First-principles data

Q: What does GLLB-SC give for Ba4Ca2SnGeTe8 (#12) (under +3% shear between [001] and [010])?
A: The theoretical Eg^dir is 2.645 eV.

Task: estimate the GGA-PBEsol result for a two-dimensional (2D) nanosheet of SnMgSSe (in-plane strain: +0.75%, biaxial).
Answer: theoretical Eg^dir 1.641 eV

Task: estimate the GW (G0W0 from PBE) result for galena (PbS) (Fm-3m) (-0.5% biaxial strain in the (110) plane).
Answer: theoretical Eg^dir 0.737 eV
Measurements on unstrained PbS (rocksalt, Fm-3m) find a smallest direct gap of 0.41 eV (300 K, direct).

Task: estimate the DFT-LDA result for BaAg2HfTeS2Se (#1).
Answer: theoretical Eg^dir 1.636 eV

Task: estimate the HSE06 hybrid DFT result for Ca3CdNb2O9 (#164) (cell parameters taken from Ca3FeNb2O9).
Answer: theoretical Eg^dir 4.337 eV

Q: What does MN15 give for Ba2Au2STeF2 (#99)?
A: The theoretical Eg^dir is 2.820 eV.

Task: estimate the DD-PBE0 result for chalcopyrite MgGeAs2.
Answer: theoretical Eg^dir 1.179 eV

Q: What does B1WC give for Mg2SnS4 (#121) ((100) plane strained biaxially by +2.4%)?
A: The theoretical Eg^dir is 3.553 eV.
Measurements on unstrained Mg2SnS4 (orthorhombic, Pnma) find a band gap of 2.05 eV (approximate).

Task: estimate the HSE06 hybrid DFT result for CuGa2PSe2 (I-4m2).
Answer: theoretical Eg^dir 1.313 eV

Task: estimate the HSE06+D3 result for HfPtS4 (#164).
Answer: theoretical Eg^dir 2.002 eV

Q: What does mBJ give for HfGeN2O (Cc) (-1.5% biaxial strain in the (001) plane, other dimensions held)?
A: The theoretical Eg^dir is 5.324 eV.

Q: What does r2SCAN-L give for GeS2 (#92)?
A: The theoretical Eg^dir is 2.345 eV.

Q: What does B3PW91 give for SiSn (#186) ((0001) plane strained biaxially by +2%)?
A: The theoretical Eg^dir is 0.859 eV.

Q: What does HSE06 hybrid DFT give for Mo2VReTe8 (#44) ((010) plane strained biaxially by +2%, remaining dimensions unchanged)?
A: The theoretical Eg^dir is 1.022 eV.

Task: estimate the HSEsol result for Ruddlesden-Popper Ba2ZrO4 (#139) (uniaxially strained by +2% along [001]).
Answer: theoretical Eg^dir 4.819 eV and median of the optical transition energies 9.905 eV

Q: What does HSE06 hybrid DFT give for Mg4Sn3GeP8 (#1)?
A: The theoretical Eg^dir is 2.304 eV.

Task: estimate the GGA-PBEsol result for Au2AsPS8 (P-4).
Answer: theoretical Eg^dir 0.795 eV

Q: What does revM11 give for Hg3PbS2Se2 (Cmm2)?
A: The theoretical Eg^dir is 5.466 eV.

Q: What does GW (G0W0 from HSE06) give for Ba4Zn2PNAs2 (Pm) (-1.5% biaxial strain in the (001) plane)?
A: The theoretical Eg^dir is 1.266 eV.

Task: estimate the HSE06 hybrid DFT result for MgPb3Se3Te (Pmm2).
Answer: theoretical Eg^dir 0.633 eV and median of the optical transition energies 3.155 eV

Task: estimate the MN12-SX result for Sb2AsS2 (#12) ((100) plane strained biaxially by +4.5%, remaining dimensions unchanged).
Answer: theoretical Eg^dir 1.020 eV

Task: estimate the HSE06@PBE result for InAlSbAs (Pmm2).
Answer: theoretical Eg^dir 0.711 eV

Task: estimate the GLLB-SC result for Mg2CdZnSe4 (#121).
Answer: theoretical Eg^dir 3.109 eV

Task: estimate the r2SCAN meta-GGA result for BaSrAu2S2Cl2 (#99).
Answer: theoretical Eg^dir 1.006 eV

Task: estimate the HSEsol result for Ir4P4Se3S (#146).
Answer: theoretical Eg^dir 2.826 eV and mh* (harmonic average over directions) 0.413 m_0

Q: What does HSE06+D3(BJ) give for PtS2Cl6 (#2)?
A: The theoretical Eg^dir is 3.122 eV.

Q: What does HSE06 hybrid DFT give for SnGeO4 (Cmmm) (+1.2% biaxial strain in the (100) plane)?
A: The theoretical Eg^dir is 2.710 eV.

Q: What does SOGGA11-X give for BaPb2Hf3O9 (#65)?
A: The theoretical Eg^dir is 6.397 eV.

Task: estimate the AM05 result for Zn2SSe (#122).
Answer: theoretical Eg^dir 1.896 eV

Task: estimate the r2SCAN meta-GGA result for Bi2O3 (P-421c) (-0.5% uniaxial strain along [110]).
Answer: theoretical Eg^dir 2.018 eV
In the lab, unstrained Bi2O3 (β, tetragonal, P-421c) shows a band gap of 2.58 eV.

Q: What does vdW-DF2 give for AsAt3 (#148)?
A: The theoretical Eg^dir is 1.409 eV.

Q: What does AM05 give for PbGa2Te4 (#66)?
A: The theoretical Eg^dir is 0.779 eV.